Computed values

formula; symmetry; theory; remark; magnetic moment [μB per atom]
O8Sb4Zr; P-4b2; r2SCAN+rVV10; -; 0.00
S2Si; P42/mcm; HSE06; -; 0.00
Si2Tc3Y; Cmcm; r2SCAN+rVV10; -; 0.00
AlFe2Ga2N5; I-4m2; r2SCAN; -; 0.00
BCu2PmS4; I-42m; r2SCAN; 4f moments left out; 0.00
Cu5Si3; Pbam; r2SCAN; -; 0.00
AsCs2O6SbSr2; P21; r2SCAN; -; 0.00
Cr16O25; P-3; r2SCAN+U; -; 0.00
BaCu2La2Sb4Zn; I-42d; r2SCAN+rVV10; -; 0.00
C3Mo2U2; C2/m; PBEsol; -; 0.00
Al2Co3Mn; P4/mmm; r2SCAN; -; 0.00
Pt3Sn2Sb; Cmcm; r2SCAN+rVV10; -; 0.00